DFT results

AlTaO4 (space group Cm), Cm order with 50% unlike pairs | HSE03 (remark: doubtful: it includes the strain energy of another functional's geometry) | energy relative to the Cmc21 ordering -41.15 meV atom⁻¹